vdW-DF-C09 run on CaCu4Tl (F-43m) finished: ΔEf = -0.1 eV/atom
r²SCAN+D3(BJ)-ATM run on Nb2O2IBr3 (P1, #1) finished: ΔEf = -1.8 eV/atom
r²SCAN+D3(BJ) run on AuRhF4 (Cmmm, #65) finished: ΔEf = -1.2 eV/atom
optB88-vdW run on WVS3Se (P3m1, #156) (remark: doubtful: it includes the strain energy of another functional's geometry) finished: ΔEf = -1.0 eV/atom
r²SCAN run on Sr2Mg2HfScAu4 (C222, #21) finished: ΔEf = -0.6 eV/atom
r²SCAN run on GaAl4BP6 (Cm, #8) finished: ΔEf = -0.5 eV/atom
PBEsol run on LaRhNiZn (R3m, #160) finished: ΔEf = -0.4 eV/atom
PBEsol run on dinickel silicide (Fm-3m, #225) finished: ΔEf = -0.4 eV/atom [experimental value: Ni2Si (anti-PbCl2 type, low-temperature form, Pnma): formation enthalpy = -132 kJ/mol, or -0.455 eV/atom (298 K)]
vdW-DF-C09 run on SrTaO2 (C2/m, #12) finished: ΔEf = -2.2 eV/atom
vdW-DF3-opt1 run on HgMgZnS2Se (Pm, #6) finished: ΔEf = -0.8 eV/atom
r²SCAN-L run on Mg2Y3Sn (P-3m1, #164) finished: ΔEf = -0.4 eV/atom
PET-OMat-S (machine-learned potential) run on YCuNiP2 (I-4m2, #119) finished: ΔEf = -0.8 eV/atom
r²SCAN+SOC run on Ba5RaAs3I3 (Cm) (remark: doubtful: it includes the strain energy of another functional's geometry) finished: ΔEf = -1.8 eV/atom
LDA run on Zr2Pt2GeSn (R3m, #160) (remark: doubtful: it includes the strain energy of another functional's geometry) finished: ΔEf = -1.0 eV/atom
PET-OMat-S (machine-learned potential) run on HfTiZnIn (P4mm, #99) finished: ΔEf = -0.2 eV/atom
WC run on BaSrY4O8 (F-43m) finished: ΔEf = -3.5 eV/atom
r²SCAN run on NbAuAl (P63/mmc, #194) finished: ΔEf = -0.3 eV/atom
PBEsol run on V2PdAsS4 (P-3m1, #164) finished: ΔEf = -0.8 eV/atom
rev-vdW-DF2 run on Ti6BSb2 (P-62m) finished: ΔEf = -0.6 eV/atom
vdW-DF-cx run on V2Al (Cmcm) (remark: doubtful: it includes the strain energy of another functional's geometry) finished: ΔEf = -0.1 eV/atom
LDA run on YZrNi4Ga2 (P-6m2, #187) finished: ΔEf = -0.6 eV/atom
PET-OMat-S (machine-learned potential) run on Cu2GeTe3 (Imm2) finished: ΔEf = -0.1 eV/atom [experimental value: Cu2GeTe3 (phase not stated): formation enthalpy = -92 kJ/mol (298 K, EMF)]
r²SCAN run on K2Ag2TiS4 (C222) finished: ΔEf = -1.2 eV/atom
WC run on ZrSi2O6 (P-31m, #162) (remark: doubtful: it includes the strain energy of another functional's geometry) finished: ΔEf = -3.0 eV/atom